DFT results

Crystal & Symmetry & Case & Theory & Remark & Result \\
\hline
Mn2IrO4 & Imma & Imma order with 46% unlike pairs & PBEsol & not the ground state & volume per atom 10.9 Å³ per atom \\
AlSnMn$_{2}$ & P4/mmm & - & HLE17 & - & net magnetization 1.62 μB/atom \\
La$_{4}$O$_{3}$ & I4/mmm & (001) plane strained biaxially by +0.5% & SevenNet-0 (machine-learned potential) & - & volume per atom 20.0 Å³ per atom \\
CuNi$_{2}$Co$_{7}$ & P3m1 & - & SevenNet-l3i5 (machine-learned potential) & without LO-TO splitting & maximum zone-center phonon frequency (no LO-TO splitting) 352 cm^-1 \\